Simulation summary

A disordered solid solution of AlNbxTa1−xO4 (x = 0.5) [C2/m, No. 12] was studied in HSE06, where its calculated band gap with spin-orbit coupling equals 5.27 eV, its calculated least direct gap equals 5.58 eV and its calculated gap bowing equals 0.76 eV. Within PBE0, C on O's site next to Ti on Hf's site in monoclinic HfO2 [P21/c] (remark: some electrons of C_O–Ti_Hf(-3) may be the host's own) is found to have a transition level above valence band (-2/-3) of 5.40 eV. A (10-12)-oriented surface of GdZnTl [P6_3/mmc, No. 194] (top layer ZnTl, then 2 Gd) was studied in r2SCAN, where its surface energy equals 0.9 J/m2. Within HSE06, a (10-10)-oriented surface of Ba2Zn2O2TeSe [P3m1, No. 156] (top layer a half-occupied layer of Zn2O2, then BaSe, from the bulk band edges) is found to have an electron affinity of 2.5 eV. A (001)-oriented surface of B2AsP [I-42d, No. 122] (top layer a half-occupied layer of B, then AsP) was studied in r2SCAN, where its outer atoms move out from slab middle (B) equals -0.57 Å. A dilute Si solute in Pt7Cu [Fm-3m] was studied in r2SCAN (remark: it replaces Pt; with a chemical potential of -0.02 eV for the replaced atom), where its heat of solution from its element equals -1.22 eV. A v_Ge center in Cu2HgGeTe2Se2 [C2, No. 5] (under the most favorable growth conditions for the defect) was studied in r2SCAN+rVV10 with HSE06 band edges (remark: further charges may be stable), where its formation energy with Fermi level at valence band top (charge +2) equals 1.97 eV, its formation energy with Fermi level at valence band top (charge 0) equals 1.99 eV, its formation energy with Fermi level at valence band top (charge -1) equals 2.99 eV, its formation energy with Fermi level at valence band top (charge -2) equals 3.26 eV, its formation energy with Fermi level at valence band top (charge -3) equals 3.83 eV and its formation energy with Fermi level at valence band top (charge -4) equals 4.42 eV. Within r2SCAN+U, the (001) surface of NiSeO4 [Cmcm] (ending in half a plane of Ni over O, from the bulk band edges) is found to have an ionization potential of 7.0 eV. Within HSE06, Se on Zn's site in Zn4TeSe3 [P-43m] is found to have a transition level above valence band (+2/+1) of 0.12 eV, a transition level below conduction band (+2/+1) of 2.01 eV, a transition level above valence band (+1/0) of 0.37 eV, a transition level below conduction band (+1/0) of 1.76 eV, a transition level above valence band (0/-2) of 1.59 eV and a transition level below conduction band (0/-2) of 0.54 eV. Within r2SCAN, a neutral Cu vacancy in Cu2CdO4 [I41/a] (Cu-rich) is found to have a formation energy of 4.6 eV. Within r2SCAN, a (001)-oriented surface of Ba2Cu2CrF12 [P-1, No. 2] (top layer F, then F) is found to have an outer atoms move out from slab middle (F) of -0.20 Å. A disordered solid solution of GeS1−xSex (x = 0.104) [Pnma, No. 62] was studied in HSE06, where its calculated band gap equals 1.6 eV.